First-principles data

| Crystal | Case | Method | Remark | Closest Rh···Rh contact within the cluster [angstrom] | Nearest-neighbor distance to a surface N atom [angstrom] | Bader net charge on the supported cluster (positive = electron-deficient) [e] | sum of the Hirshfeld spin moments of the cluster atoms [μB] | Cluster–support adhesion energy, E_adh (gas-phase cluster fixed in the adsorbed geometry as reference, positive for binding) [eV] |
|---|---|---|---|---|---|---|---|---|
| Rh_2 on NH-terminated TiN(111), NH filling every site of the next N layer | most favorable lying-down configuration | r²SCAN+rVV10 | an idealized termination; the flat form isn't level | 2.47 | 1.97 | 0.21 | 0.0 | 2.62 |